Calculated properties

Calculations on cubic PdGaSn [F-43m] with r2SCAN yield an average volume per atom of 20 Å³ per atom.

With HISS, we obtain for trigonal TaWSiC3 [P3m1] an average volume per atom of 12 Å³ per atom.